When tetragonal CaMoO₄(001) on top of monoclinic HfS₃(001) is calculated with r2SCAN+rVV10 with HSE06 band edges, the valence offset (film less substrate) is -1.72 eV and the conduction offset (film less substrate) is 1.16 eV. When cubic LiBr(110) on top of tetragonal CuAlSe₂(110) is calculated with r2SCAN+rVV10 with HSE06 band edges, the valence offset (film less substrate) is -2.41 eV and the conduction offset (film less substrate) is 1.41 eV. When cubic GeTe(110) on top of ferroelectric orthorhombic HfO₂(110) is calculated with r2SCAN+rVV10, the work of separation is 0.827 J/m², the shortest distance across is 1.89 Å and the interface dipole is 1.05 eV. We ran r2SCAN+rVV10 on orthorhombic SrSi₆N₈(100) on top of rhombohedral Fe₂O₃(101̄1) and found that its work of separation is 2.68 J/m², its shortest distance across is 1.66 Å and its interface dipole is 0.902 eV. When Pm-3m SrTiO3(100) on I4/mcm RbN3(001) is calculated with r2SCAN+rVV10, the work of separation is 0.688 J/m², the shortest distance across is 2.20 Å and the interface dipole is 3.30 eV. We ran HSE06 + spin-orbit coupling on the interface of GaAs₁₋ₓPₓ (x = 0.5) with MgS grown on Ge(110) (remark: this method failed a lab check: barrier for electrons) and found that its electron barrier from the first layer into the second is 0.378 eV. We ran r2SCAN+rVV10 on perovskite CaSnO₃(001) on top of perovskite YScO₃(001) and found that its work of separation is 3.43 J/m², its shortest distance across is 2.06 Å and its interface dipole is 0.152 eV. When fcc Ag(110) on top of zinc-blende BeTe(110) is calculated with r2SCAN+rVV10 (remark: this method failed a lab check: work of separation), the work of separation is 0.773 J/m².